Calculated properties

PBEsol predicts that Cu4SnGeS6 (Cm, #8) (biaxially strained by +3% in the (100) plane, cell otherwise fixed) has an energy relative to the unstrained cell of 19.05 meV/atom and a mean in-plane stress, positive in tension of 5.063 GPa.